{"compound": "Sn₃AsTe₂", "space_group": "P3̄m1", "method": "r2SCAN+rVV10", "density [g/cm³]": 6.68, "energy above competing phases [meV/atom]": 34, "cohesive energy [eV/atom]": 3.26, "states at Fermi level [per eV per atom]": 0.45}
{"compound": "SiC", "space_group": "Pbca", "method": "r2SCAN", "density [g/cm³]": 3.09, "cohesive energy [eV/atom]": 6.35, "experiment": "SiC (phase not stated): density = 3.2 g/cm³ (fibre), cohesive energy = 1230 kJ/mol (enthalpy of atomization)"}
{"compound": "La₂W₂O₉", "space_group": "I2₁3", "method": "r2SCAN", "density [g/cm³]": 7.75, "energy above competing phases [meV/atom]": 29, "cohesive energy [eV/atom]": 6.80}
{"compound": "Na₂TiCl₆", "space_group": "P3̄m1", "method": "r2SCAN+rVV10", "density [g/cm³]": 2.38, "energy above competing phases [meV/atom]": 35, "cohesive energy [eV/atom]": 3.66}
{"compound": "HfSn3O8", "space_group": "Cmmm", "method": "r2SCAN", "density [g/cm³]": 7.50, "energy above competing phases [meV/atom]": 27, "cohesive energy [eV/atom]": 5.56}
{"compound": "Sc₂AsSe", "space_group": "R3̄m", "method": "r2SCAN", "density [g/cm³]": 4.94, "energy above competing phases [meV/atom]": 6, "cohesive energy [eV/atom]": 5.12, "states at Fermi level [per eV per atom]": 0.42}
{"compound": "TlYSiO₄", "space_group": "Pnma", "method": "r2SCAN", "density [g/cm³]": 6.24, "energy above competing phases [meV/atom]": 69, "cohesive energy [eV/atom]": 6.03}
{"compound": "SnGeO₂", "space_group": "P4mm", "method": "r2SCAN", "density [g/cm³]": 5.82, "energy above competing phases [meV/atom]": 202, "cohesive energy [eV/atom]": 4.41}
{"compound": "GdMnNi3Cu", "space_group": "R3m", "method": "r2SCAN", "density [g/cm³]": 8.94, "energy above competing phases [meV/atom]": 39, "cohesive energy [eV/atom]": 4.44, "states at Fermi level [per eV per atom]": 0.44}
{"compound": "Sr4La5C18", "space_group": "C2/m", "method": "r2SCAN", "density [g/cm³]": 4.38, "cohesive energy [eV/atom]": 6.30, "states at Fermi level [per eV per atom]": 0.19}
{"compound": "KBaPb₂Hf₂TiTaS₁₂", "space_group": "P1̄", "method": "r2SCAN", "density [g/cm³]": 5.54, "energy above competing phases [meV/atom]": 25, "cohesive energy [eV/atom]": 4.95}
{"compound": "BaCu₂O₄", "space_group": "Pnma", "method": "r2SCAN+U", "density [g/cm³]": 4.97, "energy above competing phases [meV/atom]": 32}
{"compound": "AgSe", "space_group": "R-3m", "method": "r2SCAN", "density [g/cm³]": 6.16, "energy above competing phases [meV/atom]": 103, "cohesive energy [eV/atom]": 2.71, "states at Fermi level [per eV per atom]": 0.35}
{"compound": "Bi₂Ir₂Te₃", "space_group": "R3̄m", "method": "r2SCAN+D4", "density [g/cm³]": 10.66, "energy above competing phases [meV/atom]": 320, "states at Fermi level [per eV per atom]": 0.839}
{"compound": "Rb₂ZnSnTe₄", "space_group": "C2/c", "method": "r2SCAN+rVV10", "density [g/cm³]": 4.67, "energy above competing phases [meV/atom]": 22, "cohesive energy [eV/atom]": 2.86}
{"compound": "Li₂Ba₂GeSbS₂", "space_group": "P4̄m2", "method": "vdW-DF3-opt2", "density [g/cm³]": 4.68, "energy above competing phases [meV/atom]": 92, "states at Fermi level [per eV per atom]": 0.39}
{"compound": "Zr₂TiO₃", "space_group": "P6̄2m", "method": "r2SCAN+U", "density [g/cm³]": 6.36}
{"compound": "ilmenite-type ZnSiO₃", "method": "r2SCAN", "density [g/cm³]": 5.24, "energy above competing phases [meV/atom]": 115, "cohesive energy [eV/atom]": 5.31, "experiment": "density = 5.253 g/cm³ (ilmenite, X-ray density, powder X-ray diffraction)"}
{"compound": "LiGdTi₂O₆", "space_group": "Cmc2₁", "method": "r2SCAN", "density [g/cm³]": 5.21, "energy above competing phases [meV/atom]": 60, "cohesive energy [eV/atom]": 6.48}
{"compound": "FeZn3", "space_group": "R-3m", "method": "r2SCAN", "density [g/cm³]": 7.95, "energy above competing phases [meV/atom]": 37, "cohesive energy [eV/atom]": 2.26, "states at Fermi level [per eV per atom]": 0.30}
{"compound": "Li2Hf6CON6", "space_group": "Fm-3m", "method": "r2SCAN", "density [g/cm³]": 11.13, "energy above competing phases [meV/atom]": 156, "cohesive energy [eV/atom]": 6.78, "states at Fermi level [per eV per atom]": 0.12}
{"compound": "NaNi2O4", "space_group": "P21/m", "method": "r2SCAN+U", "density [g/cm³]": 4.42, "energy above competing phases [meV/atom]": -10}
{"compound": "Pb₂GeTa₄O₁₃", "space_group": "P2₁", "method": "r2SCAN", "density [g/cm³]": 8.00, "energy above competing phases [meV/atom]": 14, "cohesive energy [eV/atom]": 6.50}
{"compound": "Li₈InGa₇Te₁₆", "space_group": "P2", "method": "r2SCAN+rVV10", "density [g/cm³]": 4.70, "energy above competing phases [meV/atom]": 21, "cohesive energy [eV/atom]": 3.10}
{"compound": "Pb₂MoO₄", "space_group": "P4̄2₁c", "method": "r2SCAN+U", "density [g/cm³]": 7.93, "energy above competing phases [meV/atom]": 16}
{"compound": "Si₃O₆I", "space_group": "C2/m", "method": "r2SCAN", "density [g/cm³]": 2.59, "energy above competing phases [meV/atom]": 29, "cohesive energy [eV/atom]": 5.92}
{"compound": "Os₄Te₃Se₂S₃", "space_group": "R3", "method": "r2SCAN+rVV10", "density [g/cm³]": 10.64, "energy above competing phases [meV/atom]": 66, "cohesive energy [eV/atom]": 4.97}
{"compound": "FePtP₆", "space_group": "Pn3̄", "method": "r2SCAN", "density [g/cm³]": 5.89, "energy above competing phases [meV/atom]": -7, "cohesive energy [eV/atom]": 4.36}
{"compound": "In₃O", "space_group": "P3̄m1", "method": "r2SCAN", "density [g/cm³]": 7.08, "cohesive energy [eV/atom]": 3.25, "states at Fermi level [per eV per atom]": 0.27}
{"compound": "FeSbO₃", "space_group": "Cmc2₁", "method": "r2SCAN+U", "density [g/cm³]": 5.46, "energy above competing phases [meV/atom]": 75}
{"compound": "BiNF", "space_group": "R3m", "system": "NM calculation", "method": "r2SCAN+rVV10", "density [g/cm³]": 9.14, "cohesive energy [eV/atom]": 3.20, "states at Fermi level [per eV per atom]": 0.338}
{"compound": "NiPdO₃", "space_group": "R3̄", "method": "r2SCAN", "density [g/cm³]": 6.95, "energy above competing phases [meV/atom]": 1, "cohesive energy [eV/atom]": 4.26}